Simulation summary

Task: estimate the SevenNet-l3i5 (machine-learned potential) result for InGaPBi [Cm].
Answer: lowest zone-centre optic mode frequency (negative when imaginary) 27.88 cm^-1